DFT results

* YLa<sub>2</sub>C<sub>3</sub>O<sub>9</sub>F<sub>3</sub> (Amm2): r²SCAN E<sub>f</sub> -2.9 eV atom⁻¹